Calculated properties

* MnCo in Pm-3m, (100) surface, ending in Mn over Co and, on the other side, ending in Co over Mn: r²SCAN γ_avg 2.32 J m⁻², isotropic part of the mean tensile surface stress 1.6 N/m
* orthorhombic As1 O6 Y3(1 1 0) in Cmc2_1, outermost layer O, subsurface As and, on the other side, outermost layer Y, subsurface O: r²SCAN γ_avg 0.79 J m⁻², isotropic part of the mean tensile surface stress 0.6 N/m